DFT results

CaGe2F6 (Pnnm)
functional: DFT-PBE
net spin moment: 0.00 μB/atom

Li2TlVO4 (I-42m)
functional: r2SCAN+rVV10
enthalpy of formation: -2.19 eV per atom

NaB3O5 (Cc)
functional: DFT-PBE
crystallographic density Dx: 2.35 g/cc
crystal binding energy relative to isolated atoms: 6.30 eV per atom
experiment: (Na2O)0.25(B2O3)0.75 (alloy, amorphous): density = 2.266 g/cm³ (annealed glass, batch composition, Archimedes in kerosene)

MoGaGe (P3212)
functional: DFT-r2SCAN
average volume per atom: 15.0 Å³/atom

AcSnN (C2/m)
functional: DFT-PBEsol
calculated band-gap energy: 0.00 eV

CsLiMn2As2 (P4/nmm)
functional: r2SCAN+rVV10
average volume per atom: 23.0 Å³/atom

MnRuAl (Cmmm)
functional: r2SCAN, from the Fermi surface
average Drude plasma frequency: 3.18 eV

SCl3F3 (I-4)
functional: r2SCAN+D4
calculated band-gap energy: 2.83 eV

VCrNi4Be2 (P4/mmm)
functional: DFT-r2SCAN
shear modulus μ: 120 GPa
elastic modulus: 297 GPa

Lu3InS6 (Fdd2)
functional: DFT-r2SCAN
enthalpy of formation: -1.88 eV per atom

DyOI (P4/nmm)
functional: DFT-PBE
remark: 4f levels left out
calculated lowest direct bandgap: 3.81 eV

Rb3CuF5 (I4/mcm)
functional: DFT-r2SCAN
crystallographic density Dx: 4.07 g/cc
ΔE vs. competing phases: 119 meV/atom
crystal binding energy relative to isolated atoms: 3.67 eV per atom